Simulation summary

triclinic Sr6Ca2Co5Fe3O24 (P1) was studied in r2SCAN+U, where its shortest Co–O distance equals 1.77 Å, its shortest Fe–O distance equals 1.86 Å, its shortest Ca–O distance equals 2.38 Å and its shortest Sr–O distance equals 2.51 Å. trigonal PaZrMoO6 (P-31c) was studied in r2SCAN+U, where its shortest Zr–O distance equals 2.11 Å, its shortest Pa–O distance equals 2.18 Å and its shortest Mo–O distance equals 2.19 Å. monoclinic SrCuAlSe3 (P21/m) was studied in r2SCAN meta-GGA, where its me* (DOS) equals 0.70 mₑ, its Nc at 300 K equals 1.5e+19 per cm³, its energy separation to the next conduction band equals 0.13 eV, its effective mass of holes equals 0.88 mₑ, its hole DOS effective mass equals 2.1 mₑ and its effective density of states in the valence band at 300 K equals 7.6e+19 per cm³. orthorhombic LaPd6In6 (Immm) was studied in r2SCAN meta-GGA, where its real relative permittivity (n² − k²) at 633 nm equals -3.7 and its imaginary part of the relative permittivity at 633 nm equals 19. rhombohedral Eu3As2S8 (R-3c) was studied in HSE06 hybrid DFT, where its calculated Eg^dir equals 1.62 eV. Within r2SCAN meta-GGA, tetragonal MgZr3Pd12 (P4/mmm) is found to have an optical absorption per unit volume of a small spherical particle in water between 400 and 700 nm of 9.0 μm²/μm³ and an optical absorption per unit volume of a small spherical particle in water between 700 and 1350 nm of 2.0 μm²/μm³. Within r2SCAN+U, TlCdPuBr6 (P-31c) is found to have a Bader partial charge averaged over Tl sites of 0.75 e, a Bader partial charge averaged over Cd sites of 1.11 e, a Bader partial charge averaged over Pu sites of 1.96 e and a Bader partial charge averaged over Br sites of -0.64 e. orthorhombic BaLaBiO4 (Imma) was studied in r2SCAN meta-GGA, where its shortest Bi–O distance equals 2.41 Å, its shortest La–O distance equals 2.44 Å and its shortest Ba–O distance equals 2.54 Å.